According to r2SCAN+rVV10, the etch step (*C)2(*CH)CH + H(g) → (*C)2CH2 + *CH• (H• breaking the C-C dimer bond) on mono-H diamond(100)-(2×1), one H per dimer atom (1.01 nm² cell) has a d(C–H) of the new bond in the product of 1.09 Å.

According to r2SCAN+rVV10, the etch step (*CH2)SiF(CH3)2 + HF(g) + H2O(g) → *CH3 + H2O(g) + SiF2(CH3)2(g) (HF breaking the last Si-C back bond, with H2O as the proton's relay) on α-cristobalite SiO2(101) at a single-silanol coverage of 4.9 groups/nm² (1.63 nm² cell) has a newly formed C–H bond distance in the product state of 1.09 Å.